Computed values

Calculations on In2Ga2P3Sb (Cmm2) with PET-OMAD-S (machine-learned potential) yield a bulk modulus K of 62 GPa.
Calculations on V2Ta3 (R-3m) with HSE06 yield a bulk modulus K of 200 GPa.
Calculations on BaSr3SnGe3 (Pmm2) with HSE06 yield a bulk modulus K of 37 GPa.
Calculations on RbAg2RhF6 (R-3) with SevenNet-l3i5 (machine-learned potential) yield a bulk modulus K of 36 GPa.
With PET-OMat-S (machine-learned potential), we obtain for Ta5Cu (Cmmm) a bulk modulus K of 181 GPa.
With HISS, we obtain for AuAg2Zn (P4/mmm) a bulk modulus K of 107 GPa.
Calculations on LaZn (Pm-3m) with LDA yield a bulk modulus K of 58 GPa.
With GGA-PBEsol, we obtain for Ca2ScTaO6 (R-3) a bulk modulus K of 161 GPa.
Calculations on Hf2TeSe (Imma) with rVV10 yield a bulk modulus K of 46 GPa.
With PET-OMAD-S (machine-learned potential), we obtain for CdHg4Te5 (I-4) a bulk modulus K of 38 GPa.
With rVV10, we obtain for In2Ga2S3Se (P3m1) a bulk modulus K of 32 GPa.
Calculations on LaYRu2Si2 (P4mm) with PET-OMat-S (machine-learned potential) yield a bulk modulus K of 73 GPa.
With PET-MAD-S 1.6 (machine-learned potential), we obtain for CsLiTeCl6 (P312) a bulk modulus K of 15 GPa.
With GGA-PBEsol, we obtain for LaAgPdAu (Pmmm) a bulk modulus K of 97 GPa.
Calculations on Ba2ZrSnO6 (P4/mmm) with GGA-PBEsol yield a bulk modulus K of 158 GPa.
With MACE-MPA-0 (machine-learned potential), we obtain for InGa3BSb5 (R3m) a bulk modulus K of 49 GPa.
Calculations on Sn2HfSiO8 (Cmmm) with GGA-PBEsol yield a bulk modulus K of 217 GPa.
With GGA-PBEsol, we obtain for LaYAgZn (F-43m) a bulk modulus K of 62 GPa.
With PET-MAD-S 1.6 (machine-learned potential), we obtain for Fr2KYBr6 (Fm-3m) a bulk modulus K of 14 GPa.
With HSE06, we obtain for Hf4AgCu (P4/mmm) a bulk modulus K of 116 GPa.
Calculations on Na2Ag2Al (Immm) with HSE06 yield a bulk modulus K of 29 GPa.
Calculations on WPt3In2 (P4/mmm) with HSEsol yield a bulk modulus K of 217 GPa.
Calculations on ZrHf2Mo (P4/mmm) with GGA-PBEsol yield a bulk modulus K of 122 GPa.
Calculations on SrAg2Se2 (I4/mmm) with PET-OMat-S (machine-learned potential) yield a bulk modulus K of 50 GPa.
Calculations on Ba4Au (Pm-3m) with GGA-PBEsol yield a bulk modulus K of 16 GPa.
Calculations on AlBiO4 (Cmmm) with r²SCAN yield a bulk modulus K of 195 GPa.
Calculations on MgAgCu2 (I-4m2) with GGA-PBEsol yield a bulk modulus K of 107 GPa.
Calculations on Cd2SnPbPAs3 (P1) with LDA yield a bulk modulus K of 59 GPa.
With HISS, we obtain for SrAuSi (P63/mmc) a bulk modulus K of 68 GPa.
Calculations on I8BrCl3 (P1) with PET-OMat-S+D3(BJ) (machine-learned potential) yield a bulk modulus K of 9 GPa.
Calculations on CoNiCuAl2 (P3m1) with PET-OMat-S (machine-learned potential) yield a bulk modulus K of 136 GPa.
Calculations on TiRu4Pt (F-43m) with SevenNet-l3i5 (machine-learned potential) yield a bulk modulus K of 257 GPa.